amorphous InGaZnO4 (a-InGaZnO4), hydroxyl's O at interstitial H (charge +1)
functional: LAK with a full core hole on r²SCAN geometries
remark: such values missed their lab check; a learned potential made the glass; some sites aren't minima in HSE06; some sites include a lasting rearrangement of the glass
defect-induced shift of the O K-edge XAS onset for the same atom (highest of 66 sites): 2.87 eV
site-to-site variation in the shift of the oxygen K-edge onset (1σ, 66 sites): 0.36 eV
O K-edge NEXAFS onset shift from the defect-free reference at the same atom, averaged over 4 sites with 2 In nearest neighbors: 1.50 eV
O K-edge onset shift relative to the same atom without the defect, averaged over the 7 sites bonded to 2 In and 1 Ga: 2.06 eV